AlMgNi6C2 in P4/mmm, No. 123, pressure: 5 GPa | PBE | lattice parameter a 3.759 angstrom | length of lattice vector c 7.545 angstrom | theoretical density 6.658 g/cc | average nearest-neighbour interatomic distance 2.025 angstrom | min. Al–1NN distance 2.565 angstrom | longest Al–X distance (X = first-shell neighbor) 2.658 angstrom
CuAgCo2 in R3m, No. 160, -1% (0001) biaxial strain | PBEsol | calculated E_gap 0.00 eV